Simulation summary

Zirconium on the vanadium site (site 2 of 2) in SrTa2V2O11 in Cm (1 in 4) was studied in PBEsol (remark: doubtful), where its calculated widest gap near the Fermi level equals 2.043 eV.